Relaxed structures from a DFT study of these cases:
- a Si dangling bond (backed by two Si and one O) with added H near the interface of Hf0.5Zr0.5O2/SiO2 on Si(001)
- a Si dangling bond (backed by two Si and one O) near the interface of Hf0.5Zr0.5O2/SiO2 on Si(001)

They can include metastable forms and reference structures, such as a clean host or a free molecule. Learned potentials proposed many of the starting structures, and made any amorphous part.

A periodic cell (H5Hf17O130Si122Zr16, charge +1), relaxed in r2SCAN:
290
Lattice="10.8885 0 0 0 10.8885 0 1.0861 -0.355 38.0228" pbc="T T T"
O 2.879 2.722 0.164
O 8.326 8.115 0.221
Si 9.482 9.257 0.248
Si 4.054 3.854 0.27
Si 2.035 7.044 0.349
Si 1.608 1.73 0.398
Si 4.134 9.384 0.395
Si 7.533 1.79 0.54
Si 7.218 6.96 0.486
Si 9.207 3.576 0.58
Si 0.268 8.125 1.54
Si 2.85 0.045 1.599
Si 8.505 0.017 1.697
Si 5.71 2.779 1.653
Si 3.055 5.466 1.706
Si 5.653 8.191 1.746
Si 0.118 2.767 1.848
Si 8.334 5.37 1.799
Si 4.301 1.367 2.948
Si 1.581 4.17 3.044
Si 9.801 6.779 2.995
Si 1.556 9.519 2.974
Si 7.061 9.573 3.031
Si 4.36 6.798 3.121
Si 9.792 1.296 3.176
Si 6.953 4.106 3.166
Si 2.96 2.752 4.339
Si 5.653 0.025 4.375
Si 2.931 8.187 4.386
Si 8.428 8.16 4.375
Si 8.387 2.7 4.475
Si 0.236 5.467 4.468
Si 5.662 5.46 4.545
Si 0.261 10.821 4.462
Si 1.669 1.329 5.684
Si 6.98 1.366 5.784
Si 4.256 4.082 5.805
Si 9.782 4.064 5.807
Si 7.098 6.809 5.803
Si 1.578 6.86 5.784
Si 4.332 9.518 5.751
Si 9.748 9.504 5.799
Si 2.98 0.008 7.127
Si 8.348 -0.007 7.114
Si 2.924 5.496 7.135
Si 5.638 2.735 7.154
Si 8.436 5.421 7.204
Si 0.213 8.171 7.179
Si 5.698 8.171 7.156
Si 0.43 2.524 7.37
H 1.365 1.57 8.199
Si 4.279 1.405 8.52
Si 9.625 1.354 8.529
Si 6.977 4.109 8.517
Si 1.581 4.213 8.547
Si 4.286 6.837 8.505
Si 1.558 9.581 8.491
Si 7.013 9.567 8.521
Si 9.732 6.844 8.558
Si 11.021 0 9.866
Si 5.667 0.055 9.881
Si 8.301 2.734 9.895
Si 2.947 2.827 9.877
Si 5.631 5.474 9.891
Si 11.08 5.496 9.925
Si 2.932 8.218 9.866
Si 8.353 8.205 9.91
Si 1.539 1.41 11.089
Si 9.676 4.101 11.218
Si 6.981 6.835 11.247
Si 1.581 6.86 11.247
Si 4.342 9.556 11.21
Si 6.997 1.373 11.322
Si 4.324 4.118 11.312
Si 9.703 9.544 11.306
Si 2.953 0.106 12.424
Si 11.052 2.674 12.477
Si 2.96 5.537 12.629
Si 8.33 5.475 12.611
Si 11.103 8.188 12.63
Si 8.318 -0.022 12.725
Si 5.672 2.748 12.713
Si 5.67 8.204 12.661
Si 1.52 4.073 13.739
Si 1.657 9.636 13.777
Si 4.259 1.33 13.961
Si 9.766 1.342 13.96
Si 9.721 6.827 13.97
Si 7.008 4.142 14.076
Si 4.238 6.946 14.07
Si 6.988 9.507 14.185
Si 2.609 2.545 15.101
Si 10.934 5.205 15.118
Si 0.543 0.208 15.208
Si 8.722 2.982 15.242
Si 3.265 8.797 15.258
Si 5.082 10.427 15.278
Si 5.83 5.793 15.354
Si 8.23 7.869 15.497
O 1.54 1.427 15.634
O 9.852 4.091 15.709
O 7.043 6.793 15.79
H 0.846 5.841 16.186
O 3.055 3.354 16.431
O 8.175 2.201 16.563
O 11.194 10.266 16.599
H 5.361 -0.024 16.675
O 2.474 8.665 16.713
O 5.074 5.455 16.751
O 8.905 8.13 16.97
Si 1.276 9.378 17.579
O 6.478 3.616 17.875
Si 2.581 3.401 17.984
O 10.016 5.936 17.981
Si 7.843 2.76 18.053
O 1.057 3.999 18.078
Si 5.298 4.687 18.154
Si 9.774 7.524 18.219
O 11.215 8.261 18.252
O 9.217 3.504 18.532
O 2.664 1.913 18.581
O 3.817 4.228 18.663
Si 10.496 4.528 18.658
O 1.972 10.277 18.723
O 7.394 1.574 19.023
O 5.925 5.615 19.317
Si 2.069 0.781 19.558
O 8.982 7.755 19.637
O 11.454 1.288 19.919
O 6.638 10.119 19.999
O 10.745 4.804 20.219
Si 7.512 0.585 20.287
O 9.113 0.293 20.42
Si 6.381 5.245 20.833
O 2.944 0.611 20.896
Si 10.37 1.053 21.07
O 7.836 4.601 21.08
Si 9.204 8.037 21.229
Hf 5.995 8.848 21.345
O 5.302 4.19 21.468
O 6.372 6.719 21.526
O 10.406 8.987 21.527
O 7.087 1.235 21.692
O 3.274 5.779 21.699
Zr 9.734 4.504 21.838
O 10.022 2.443 21.899
O 4.144 8.264 21.927
O 9.347 6.644 22.102
O 7.873 8.638 22.054
O 2.873 3.162 22.194
Si 3.908 4.387 22.231
O 1.55 7.693 22.184
O 10.994 0.301 22.367
Si 3.022 7.2 22.411
O 5.387 10.319 22.611
Hf 3.167 1.065 22.813
Zr 0.682 9.243 23.136
O 11.317 4.821 23.169
O 2.568 9.993 23.305
Zr 7.598 6.678 23.372
Hf 6.587 0.878 23.584
O 4.908 1.978 23.622
O 1.596 1.831 23.754
O 6.473 5.046 23.848
O 3.851 4.616 23.889
Hf 10.435 1.565 23.977
O 8.416 1.996 24.035
O 8.871 4.897 23.957
O 3.344 7.216 24.085
O 5.88 7.644 24.088
Hf 1.859 3.841 24.205
Zr 4.43 9.223 24.165
O 11.483 7.847 24.713
Zr 10.443 6.037 24.784
O 8.741 7.485 24.84
O 10.629 10.65 24.788
O 6.256 10.168 24.923
Hf 5.043 5.952 25.021
O 3.719 0.343 25.104
Zr 7.524 3.64 25.06
O 10.996 3.098 25.291
O 1.406 5.486 25.506
O 6.589 1.696 25.59
Zr 4.549 2.231 25.793
O 2.704 3.03 25.945
O 5.596 4.05 25.964
Hf 2.154 7.33 26.059
O 3.713 8.774 26.084
O 6.718 6.284 26.356
O 3.777 6.056 26.561
O 8.631 9.757 26.587
O 9.792 6 26.664
Zr 6.826 -0.247 26.81
Hf 8.308 7.594 26.842
Hf 10.533 10.452 26.833
O 1.463 0.798 26.915
O 1.268 9.129 26.926
O 8.003 3.754 26.968
Zr 3.027 10.482 26.964
O 9.937 1.482 27.104
Hf 0.924 2.735 27.192
O 4.722 0.877 27.403
O 6.524 8.79 27.621
Zr 6.498 4.929 27.936
O 1.885 6.872 28.1
O 9.957 7.923 28.114
O 7.295 1.134 28.245
O 10.396 3.927 28.266
O 2.243 3.758 28.387
Hf 8.882 2.512 28.455
O 4.904 3.635 28.466
Zr 3.349 5.472 28.545
O 8.023 6.176 28.609
Hf 9.954 5.864 28.825
O 5.209 6.395 28.917
O 2.772 9.7 28.948
O 10.608 10.339 28.93
Zr 11.71 8.517 29.051
Zr 5.614 1.876 29.261
O 0.905 1.866 29.431
O 7.291 3.468 29.472
Hf 5.781 8.32 29.456
O 5.414 10.454 29.712
O 3.733 1.49 29.959
O 11.071 6.929 30.207
Hf 2.353 2.947 30.272
O 9.248 1.879 30.354
O 2.914 5.085 30.447
O 7.385 8.187 30.458
Hf 3.613 10.35 30.585
Zr 10.883 0.488 30.663
O 9.54 4.676 30.808
O 4.419 8.459 30.971
O 0.907 9.362 30.976
O 5.838 2.511 31.325
Zr 7.915 3.248 31.481
O 1.975 0.861 31.684
O 1.044 3.683 31.716
Si 10.574 4.505 32.027
Si 7.71 8.414 32.021
O 3.489 3.354 32.157
O 7.084 4.96 32.161
Hf 11.161 7.859 32.213
O 2.395 7.213 32.336
O 9.172 7.862 32.303
O 9.88 0.114 32.389
O 7.459 9.967 32.375
Zr 2.511 5.175 32.539
Si 4.83 2.596 32.599
O 7.791 1.715 32.739
O 11.219 5.811 32.713
O 3.225 9.837 32.775
O 6.505 7.612 32.861
Si 8.398 0.25 33.009
O 4.281 1.116 33.006
O 4.737 5.952 33.044
Hf 4.063 7.954 33.023
Si 2.766 0.475 33.071
O 9.767 3.591 33.144
Si 6.382 5.958 33.184
O 5.44 3.33 33.928
O 11.216 8.708 34.016
O 1.942 0.778 34.396
O 2.435 5.203 34.512
O 8.243 0.055 34.634
O 7.192 5.843 34.602
Si 9.989 3.436 34.795
O 3.417 7.63 34.898
O 11.513 2.883 35.154
O 8.803 2.503 35.344
O 9.271 7.465 35.345
O 3.491 2.554 35.43
Si 5.117 2.808 35.448
O 9.644 4.906 35.368
Si 10.771 8.132 35.44
Si 1.963 1.96 35.511
Si 8.498 6.056 35.55
Si 2.453 6.466 35.516
Si 7.809 1.245 35.63
O 6.2 1.583 35.614
O 11.835 6.982 35.845
O 5.451 3.815 36.699
O 10.821 9.223 36.685
O 1.875 1.276 36.988
O 2.899 5.89 36.98
O 8.152 0.783 37.138
O 7.885 5.987 37.063
H 5.879 9.599 37.214
H 10.791 3.677 37.291
O 4.134 7.898 37.954

A periodic cell (H5Hf17O130Si122Zr16, net moment 1 μB), relaxed in r2SCAN:
290
Lattice="10.8885 0 0 0 10.8885 0 1.0861 -0.355 38.0228" pbc="T T T"
O 2.859 2.742 0.139
O 8.324 8.124 0.196
Si 4.038 3.869 0.284
Si 9.467 9.281 0.26
Si 1.599 1.743 0.415
Si 2.014 7.062 0.38
Si 4.114 9.4 0.418
Si 7.21 6.979 0.497
Si 7.517 1.81 0.568
Si 9.191 3.591 0.602
Si 0.251 8.163 1.54
Si 2.835 0.064 1.613
Si 8.491 0.032 1.715
Si 5.681 2.794 1.651
Si 3.036 5.474 1.723
Si 5.643 8.206 1.744
Si 8.32 5.396 1.798
Si 0.11 2.776 1.853
Si 4.28 1.39 2.976
Si 9.795 6.809 2.997
Si 1.538 9.544 3
Si 7.044 9.584 3.05
Si 1.569 4.167 3.074
Si 4.351 6.815 3.13
Si 9.793 1.306 3.195
Si 6.935 4.115 3.159
Si 5.637 0.037 4.386
Si 2.935 2.745 4.38
Si 8.357 2.717 4.442
Si 0.224 5.505 4.441
Si 2.92 8.202 4.388
Si 8.416 8.179 4.374
Si 0.265 -0.039 4.497
Si 5.653 5.478 4.536
Si 1.609 1.382 5.799
Si 6.984 1.378 5.786
Si 4.257 4.092 5.803
Si 9.733 4.116 5.774
Si 7.064 6.85 5.807
Si 1.577 6.859 5.788
Si 9.746 9.513 5.805
Si 4.292 9.553 5.768
Si 8.358 0.004 7.116
Si 5.641 2.743 7.142
Si 0.22 2.761 7.125
Si 2.92 5.485 7.136
Si 5.667 8.199 7.14
Si 2.956 0.022 7.17
Si 8.393 5.463 7.168
Si 0.214 8.169 7.174
H 11.047 0.225 8.095
Si 4.324 1.386 8.527
Si 9.721 1.382 8.461
Si 1.568 4.134 8.496
Si 7 4.095 8.504
Si 4.316 6.804 8.498
Si 9.75 6.813 8.543
Si 1.61 9.502 8.52
Si 7.027 9.555 8.511
Si 11.078 -0.039 9.838
Si 2.966 2.799 9.833
Si 5.696 0.031 9.877
Si 8.329 2.732 9.87
Si 5.657 5.448 9.868
Si 11.1 5.449 9.894
Si 2.986 8.152 9.872
Si 8.364 8.176 9.881
Si 1.567 1.4 11.065
Si 9.68 4.096 11.207
Si 1.593 6.818 11.229
Si 6.989 6.819 11.236
Si 4.362 9.536 11.206
Si 7.024 1.367 11.299
Si 4.323 4.112 11.282
Si 9.692 9.532 11.279
Si 2.962 0.085 12.398
Si 11.054 2.657 12.435
Si 2.966 5.515 12.62
Si 8.339 5.466 12.592
Si 5.683 8.188 12.645
Si 11.118 8.176 12.584
Si 8.325 -0.029 12.707
Si 5.677 2.734 12.671
Si 1.529 4.037 13.719
Si 1.667 9.615 13.756
Si 4.273 1.314 13.934
Si 9.785 1.329 13.941
Si 9.735 6.823 13.944
Si 7.011 4.125 14.05
Si 4.254 6.925 14.06
Si 7.001 9.489 14.168
Si 2.623 2.517 15.079
Si 10.941 5.186 15.081
Si 0.557 0.188 15.18
Si 8.729 2.973 15.209
Si 3.278 8.779 15.233
Si 5.85 5.777 15.329
Si 5.09 10.409 15.25
Si 8.244 7.857 15.473
O 1.566 1.393 15.63
O 9.847 4.09 15.695
O 7.064 6.773 15.78
H 0.852 5.812 16.158
O 3.065 3.33 16.416
O 8.184 2.197 16.541
O 11.199 10.251 16.581
H 5.358 -0.04 16.651
O 5.102 5.433 16.736
O 2.489 8.657 16.699
O 8.913 8.118 16.959
Si 1.287 9.368 17.553
O 6.484 3.589 17.895
Si 7.859 2.743 18.031
Si 2.592 3.389 17.963
O 10.027 5.929 17.984
O 1.068 3.989 18.07
Si 5.309 4.672 18.138
Si 9.786 7.519 18.202
O 11.227 8.254 18.242
O 9.228 3.492 18.524
O 2.669 1.909 18.583
O 3.825 4.218 18.647
Si 10.507 4.516 18.642
O 1.972 10.268 18.71
O 7.433 1.546 19.003
O 5.929 5.601 19.312
Si 2.068 0.77 19.543
O 9 7.754 19.631
O 11.452 1.275 19.913
O 6.643 10.112 20
O 10.751 4.782 20.211
Si 7.52 0.578 20.282
O 9.115 0.275 20.449
Si 6.382 5.233 20.825
O 2.937 0.603 20.891
Si 10.379 1.043 21.073
O 7.837 4.594 21.087
Si 9.21 8.028 21.222
Hf 5.999 8.836 21.336
O 5.302 4.182 21.469
O 6.368 6.707 21.523
O 10.404 8.982 21.543
O 7.079 1.24 21.679
O 3.276 5.775 21.703
Zr 9.741 4.497 21.826
O 10.03 2.434 21.903
O 4.147 8.259 21.931
O 7.874 8.622 22.046
O 9.352 6.635 22.097
O 2.87 3.159 22.194
Si 3.909 4.381 22.231
O 1.553 7.688 22.19
O 11.016 0.299 22.369
Si 3.025 7.196 22.415
O 5.4 10.306 22.607
Hf 3.161 1.06 22.802
Zr 0.686 9.24 23.141
O 11.318 4.815 23.17
O 2.576 9.989 23.307
Zr 7.6 6.667 23.363
Hf 6.589 0.876 23.573
O 4.905 1.967 23.612
O 1.601 1.83 23.761
O 3.853 4.608 23.891
O 6.473 5.038 23.851
Hf 10.44 1.564 23.977
O 8.419 1.99 24.032
O 8.872 4.892 23.959
O 3.348 7.211 24.088
O 5.884 7.637 24.088
Hf 1.86 3.839 24.209
Zr 4.436 9.219 24.164
O 11.484 7.845 24.718
Zr 10.442 6.035 24.783
O 8.739 7.479 24.836
O 10.63 10.649 24.791
O 6.258 10.168 24.922
Hf 5.045 5.948 25.024
O 3.722 0.339 25.108
Zr 7.526 3.636 25.061
O 10.998 3.093 25.295
O 1.406 5.485 25.506
O 6.588 1.696 25.582
Zr 4.547 2.226 25.785
O 2.705 3.029 25.95
O 5.596 4.046 25.968
Hf 2.157 7.328 26.064
O 3.715 8.773 26.085
O 6.717 6.286 26.36
O 3.778 6.053 26.564
O 8.632 9.757 26.586
O 9.793 6.002 26.663
Zr 6.829 -0.243 26.809
Hf 8.31 7.594 26.841
Hf 10.535 10.451 26.839
O 1.465 0.796 26.917
O 1.271 9.13 26.929
O 8.004 3.756 26.968
Zr 3.029 10.481 26.967
O 9.938 1.481 27.11
Hf 0.927 2.734 27.201
O 4.723 0.884 27.402
O 6.522 8.799 27.623
Zr 6.5 4.932 27.941
O 1.889 6.875 28.103
O 9.96 7.927 28.112
O 7.294 1.14 28.243
O 10.396 3.931 28.265
O 2.244 3.762 28.391
Hf 8.884 2.515 28.46
O 4.905 3.649 28.478
Zr 3.354 5.474 28.556
O 8.025 6.181 28.609
Hf 9.957 5.868 28.829
O 5.213 6.403 28.92
O 10.609 10.342 28.933
O 2.774 9.707 28.954
Zr 11.711 8.519 29.058
Zr 5.613 1.883 29.268
O 0.905 1.871 29.43
O 7.294 3.473 29.473
Hf 5.778 8.331 29.461
O 5.415 10.468 29.717
O 3.73 1.499 29.957
O 11.073 6.932 30.205
Hf 2.349 2.955 30.281
O 9.25 1.883 30.354
O 2.911 5.09 30.452
O 7.382 8.199 30.459
Hf 3.614 10.36 30.595
Zr 10.883 0.493 30.671
O 9.542 4.683 30.807
O 4.418 8.47 30.972
O 0.903 9.366 30.98
O 5.834 2.523 31.326
Zr 7.914 3.257 31.49
O 1.972 0.868 31.683
O 1.04 3.687 31.722
Si 10.57 4.513 32.032
Si 7.709 8.418 32.025
O 3.486 3.36 32.161
O 7.076 4.968 32.157
Hf 11.162 7.868 32.23
O 2.395 7.218 32.339
O 9.171 7.862 32.294
O 9.877 0.124 32.392
O 7.462 9.97 32.384
Si 4.828 2.602 32.607
Zr 2.51 5.18 32.559
O 7.786 1.717 32.728
O 11.219 5.818 32.714
O 3.217 9.843 32.774
O 6.503 7.616 32.86
Si 8.396 0.258 33.02
O 4.279 1.116 32.991
O 4.734 5.959 33.048
Hf 4.06 7.961 33.037
Si 2.761 0.482 33.076
O 9.756 3.603 33.143
Si 6.381 5.963 33.19
O 5.438 3.333 33.933
O 11.202 8.727 34.017
O 1.935 0.784 34.397
O 2.432 5.224 34.521
O 8.237 0.071 34.641
O 7.193 5.847 34.6
Si 9.983 3.447 34.803
O 3.412 7.642 34.9
O 11.509 2.89 35.143
O 8.79 2.517 35.334
O 9.263 7.478 35.33
O 3.483 2.56 35.412
O 9.643 4.921 35.364
Si 1.957 1.964 35.522
Si 5.11 2.82 35.463
Si 2.445 6.485 35.538
Si 10.756 8.156 35.451
Si 7.805 1.257 35.65
O 6.195 1.593 35.617
Si 8.494 6.07 35.562
O 11.825 7.004 35.834
O 5.438 3.833 36.7
O 10.805 9.248 36.685
O 1.868 1.282 36.991
O 2.882 5.913 36.997
O 8.16 0.801 37.148
O 7.877 6.004 37.064
H 5.848 9.618 37.23
H 10.764 3.656 37.295
O 4.119 7.909 37.966

A periodic cell (H5Hf17O130Si122Zr16, net moment 1 μB), relaxed in r2SCAN:
290
Lattice="10.8885 0 0 0 10.8885 0 1.0861 -0.355 38.0228" pbc="T T T"
O 2.877 2.721 0.134
O 8.319 8.119 0.193
Si 4.054 3.85 0.278
Si 9.477 9.261 0.257
Si 1.613 1.724 0.407
Si 2.024 7.022 0.365
Si 4.123 9.367 0.403
Si 7.556 1.801 0.549
Si 7.218 6.964 0.497
Si 9.219 3.585 0.593
Si 0.255 8.112 1.51
Si 2.848 0.039 1.591
Si 5.718 2.78 1.621
Si 8.512 0.022 1.714
Si 3.049 5.45 1.723
Si 5.65 8.188 1.745
Si 0.127 2.759 1.849
Si 8.329 5.379 1.799
Si 4.324 1.368 2.925
Si 1.546 9.491 2.95
Si 9.801 6.791 2.999
Si 7.056 9.573 3.043
Si 1.574 4.15 3.075
Si 4.359 6.796 3.131
Si 9.808 1.302 3.199
Si 6.94 4.099 3.158
Si 3.011 2.742 4.314
Si 5.646 0.026 4.376
Si 8.36 2.705 4.446
Si 0.231 5.491 4.447
Si 2.925 8.186 4.379
Si 8.418 8.169 4.372
Si 0.269 10.771 4.434
Si 5.66 5.467 4.539
Si 1.875 1.125 5.554
Si 6.982 1.37 5.785
Si 4.26 4.083 5.81
Si 9.673 4.164 5.774
Si 1.574 6.857 5.787
Si 7.053 6.857 5.815
Si 4.313 9.527 5.757
Si 9.744 9.504 5.806
H 0.902 2.066 6.448
Si 8.361 0.009 7.116
Si 5.642 2.74 7.149
Si 2.91 5.483 7.135
Si 5.669 8.195 7.142
Si 3.016 -0.032 7.184
Si 8.366 5.49 7.185
Si 0.207 8.166 7.175
Si 10.839 2.997 7.39
Si 4.313 1.401 8.537
Si 6.989 4.103 8.518
Si 4.286 6.825 8.503
Si 1.56 9.544 8.511
Si 7.021 9.566 8.516
Si 9.642 1.371 8.552
Si 1.564 4.198 8.566
Si 9.737 6.83 8.559
Si 11.051 0.002 9.846
Si 5.687 0.047 9.887
Si 8.302 2.731 9.912
Si 2.944 2.8 9.854
Si 5.634 5.466 9.879
Si 11.086 5.498 9.946
Si 2.94 8.199 9.872
Si 8.359 8.203 9.896
Si 1.548 1.404 11.097
Si 9.669 4.108 11.229
Si 6.978 6.838 11.242
Si 4.342 9.557 11.213
Si 6.987 1.385 11.338
Si 4.299 4.13 11.295
Si 1.571 6.873 11.268
Si 9.691 9.568 11.29
Si 2.955 0.107 12.422
Si 11.047 2.678 12.464
Si 2.949 5.543 12.632
Si 8.323 5.486 12.605
Si 11.092 8.221 12.622
Si 8.312 -0.011 12.725
Si 5.643 2.758 12.701
Si 5.668 8.205 12.651
Si 1.517 4.066 13.739
Si 1.656 9.648 13.786
Si 4.252 1.331 13.966
Si 9.769 1.348 13.961
Si 9.717 6.843 13.96
Si 6.995 4.147 14.063
Si 4.243 6.944 14.072
Si 6.987 9.505 14.181
Si 2.605 2.542 15.101
Si 10.925 5.21 15.099
Si 0.543 0.218 15.208
Si 8.714 2.995 15.22
Si 5.835 5.794 15.345
Si 3.266 8.795 15.25
Si 5.081 10.422 15.272
Si 8.226 7.872 15.489
O 1.533 1.438 15.661
O 9.831 4.112 15.709
O 7.045 6.792 15.804
H 0.833 5.839 16.176
O 3.061 3.355 16.433
O 8.165 2.22 16.552
O 11.19 10.273 16.605
H 5.357 -0.032 16.672
O 2.477 8.666 16.716
O 5.086 5.443 16.751
O 8.903 8.134 16.971
Si 1.277 9.381 17.57
O 6.469 3.601 17.922
Si 7.847 2.758 18.045
Si 2.583 3.406 17.979
O 10.016 5.943 17.993
O 1.057 4.001 18.081
Si 5.295 4.688 18.155
Si 9.774 7.533 18.212
O 11.215 8.268 18.257
O 9.217 3.506 18.537
O 2.666 1.922 18.593
O 3.812 4.236 18.669
Si 10.496 4.53 18.651
O 1.971 10.278 18.725
O 7.428 1.552 19.01
O 5.919 5.622 19.323
Si 2.067 0.782 19.552
O 8.986 7.762 19.64
O 11.452 1.287 19.921
O 6.643 10.117 20.004
O 10.745 4.798 20.219
Si 7.519 0.584 20.286
O 9.115 0.281 20.449
Si 6.379 5.243 20.831
O 2.939 0.611 20.898
Si 10.376 1.05 21.077
O 7.834 4.602 21.088
Si 9.205 8.036 21.23
Hf 5.998 8.842 21.341
O 5.302 4.188 21.472
O 6.37 6.715 21.533
O 10.403 8.986 21.545
O 7.08 1.242 21.685
O 3.274 5.779 21.704
Zr 9.737 4.503 21.832
O 10.027 2.44 21.909
O 4.147 8.264 21.935
O 9.349 6.642 22.105
O 7.872 8.631 22.058
O 2.87 3.163 22.198
Si 3.908 4.386 22.233
O 1.552 7.693 22.191
O 11.011 0.302 22.372
Si 3.024 7.2 22.416
O 5.395 10.313 22.61
Hf 3.164 1.063 22.81
Zr 0.685 9.244 23.143
O 11.317 4.818 23.173
O 2.574 9.992 23.311
Zr 7.6 6.673 23.372
Hf 6.588 0.879 23.578
O 4.907 1.973 23.619
O 1.601 1.831 23.762
O 3.853 4.614 23.892
O 6.474 5.041 23.85
Hf 10.439 1.565 23.981
O 8.419 1.993 24.036
O 8.872 4.896 23.963
O 3.347 7.215 24.09
O 5.883 7.64 24.096
Hf 1.86 3.841 24.209
Zr 4.435 9.221 24.167
O 11.486 7.847 24.719
Zr 10.444 6.036 24.786
O 8.743 7.483 24.842
O 10.63 10.649 24.792
O 6.261 10.168 24.922
Hf 5.046 5.949 25.024
O 3.724 0.341 25.109
Zr 7.526 3.638 25.062
O 10.999 3.096 25.296
O 1.408 5.486 25.509
O 6.59 1.695 25.588
Zr 4.55 2.227 25.793
O 2.707 3.029 25.949
O 5.598 4.047 25.967
Hf 2.158 7.329 26.063
O 3.717 8.773 26.087
O 6.722 6.282 26.359
O 3.78 6.054 26.563
O 8.633 9.756 26.59
O 9.796 6 26.666
Zr 6.828 -0.247 26.811
Hf 8.311 7.592 26.845
Hf 10.536 10.45 26.839
O 1.467 0.795 26.915
O 1.272 9.128 26.93
O 8.007 3.753 26.968
Zr 3.03 10.479 26.97
O 9.941 1.479 27.108
Hf 0.928 2.733 27.199
O 4.727 0.876 27.405
O 6.524 8.792 27.622
Zr 6.502 4.928 27.94
O 1.892 6.873 28.103
O 9.96 7.924 28.115
O 7.299 1.135 28.245
O 10.399 3.927 28.265
O 2.247 3.758 28.388
Hf 8.887 2.512 28.459
O 4.908 3.637 28.47
Zr 3.355 5.471 28.551
O 8.026 6.177 28.61
Hf 9.958 5.863 28.829
O 5.215 6.395 28.918
O 10.611 10.339 28.933
O 2.776 9.703 28.954
Zr 11.713 8.515 29.057
Zr 5.619 1.877 29.267
O 0.91 1.866 29.427
O 7.297 3.469 29.472
Hf 5.782 8.322 29.459
O 5.421 10.459 29.715
O 3.735 1.491 29.956
O 11.078 6.926 30.205
Hf 2.356 2.948 30.276
O 9.256 1.88 30.353
O 2.92 5.082 30.448
O 7.386 8.186 30.458
Hf 3.62 10.353 30.593
Zr 10.888 0.488 30.669
O 9.544 4.679 30.804
O 4.422 8.462 30.97
O 0.905 9.36 30.98
O 5.838 2.517 31.324
Zr 7.918 3.251 31.488
O 1.977 0.859 31.681
O 1.044 3.682 31.714
Si 10.575 4.506 32.027
Si 7.713 8.41 32.023
O 3.489 3.351 32.16
O 7.083 4.963 32.157
Hf 11.166 7.86 32.227
O 2.399 7.211 32.335
O 9.176 7.858 32.294
O 9.881 0.116 32.388
O 7.464 9.964 32.374
Zr 2.514 5.173 32.55
Si 4.832 2.594 32.604
O 7.79 1.71 32.725
O 11.222 5.811 32.711
O 3.221 9.834 32.772
O 6.508 7.61 32.86
Si 8.399 0.249 33.013
O 4.284 1.106 32.986
O 4.74 5.951 33.045
Hf 4.064 7.952 33.034
Si 2.766 0.473 33.073
O 9.763 3.593 33.138
Si 6.386 5.956 33.189
O 5.445 3.321 33.93
O 11.213 8.712 34.018
O 1.941 0.775 34.394
O 2.434 5.208 34.511
O 8.239 0.058 34.632
O 7.199 5.84 34.599
Si 9.99 3.437 34.798
O 3.418 7.626 34.896
O 11.515 2.88 35.139
O 8.797 2.505 35.326
O 9.273 7.464 35.33
O 3.491 2.548 35.409
O 9.648 4.908 35.36
Si 1.964 1.956 35.517
Si 5.118 2.808 35.46
Si 2.453 6.464 35.531
Si 10.767 8.14 35.45
Si 7.815 1.244 35.643
O 6.204 1.582 35.619
Si 8.5 6.058 35.56
O 11.836 6.987 35.836
O 5.445 3.824 36.696
O 10.815 9.233 36.683
O 1.875 1.274 36.986
O 2.899 5.876 36.979
O 8.184 0.783 37.138
O 7.885 5.989 37.063
H 5.862 9.572 37.212
H 10.803 3.673 37.297
O 4.127 7.873 37.958
